First-principles data

Formula & Space group & System & Functional & Remark & Result \\
\hline
Ag$_{3}$Mn$_{3}$Na$_{3}$STe$_{5}$ & No. 8 & near pair & r²SCAN+rVV10 & not the ground state & calculated widest gap near the Fermi level 0.830 eV; calculated gap between filled and empty levels 0.830 eV \\
AlCr & No. 227 & - & mBJ & - & largest spin moment on one atom 1.746 μB \\